{"compound": "TiCuW2 intermetallic", "space_group": "#160", "method": "EAM (force field)", "c44 [GPa]": 41.04, "ν (Hill average)": 0.334, "polycrystalline longitudinal sound velocity [km s⁻¹]": 3.885, "polycrystalline shear wave velocity [km s⁻¹]": 1.941, "θ_D^el [K]": 254.8}
{"compound": "Sn2Cd2Se3Te", "space_group": "#123", "method": "PET-OMAD-S (machine-learned potential)", "c44 [GPa]": 15.18, "ν (Hill average)": 0.305, "polycrystalline longitudinal sound velocity [km s⁻¹]": 3.579, "polycrystalline shear wave velocity [km s⁻¹]": 1.895, "θ_D^el [K]": 214.6}
{"compound": "Ga2TeSe", "space_group": "P-6m2", "method": "PET-OMat-S+D3(BJ) (machine-learned potential)", "c44 [GPa]": 9.13}
{"compound": "SbGa3O6", "space_group": "R3", "method": "SevenNet-l3i5+D3(BJ) (machine-learned potential)", "c44 [GPa]": 55.59, "ν (Hill average)": 0.327, "polycrystalline longitudinal sound velocity [km s⁻¹]": 6.061, "polycrystalline shear wave velocity [km s⁻¹]": 3.071, "θ_D^el [K]": 460.4}
{"compound": "Li2Ca4HgCd intermetallic", "space_group": "#166", "method": "PET-MAD-S 1.6 (machine-learned potential)", "c44 [GPa]": 15.05}
{"compound": "CdHgSeTe", "space_group": "P3m1", "method": "DFT (PBEsol)", "c44 [GPa]": 11.34, "ν (Hill average)": 0.365, "polycrystalline longitudinal sound velocity [km s⁻¹]": 3.043, "polycrystalline shear wave velocity [km s⁻¹]": 1.403, "θ_D^el [K]": 148.9}
{"compound": "hafnium vanadium nitride (Hf2V2N3)", "space_group": "#160", "method": "MACE-MPA-0 (machine-learned potential)", "c44 [GPa]": 75.30, "ν (Hill average)": 0.317, "polycrystalline longitudinal sound velocity [km s⁻¹]": 5.831, "polycrystalline shear wave velocity [km s⁻¹]": 3.016, "θ_D^el [K]": 447.7}
{"compound": "indium sulfide (InS)", "space_group": "#187", "method": "PET-OMat-S+D3(BJ) (machine-learned potential)", "c44 [GPa]": 11.49}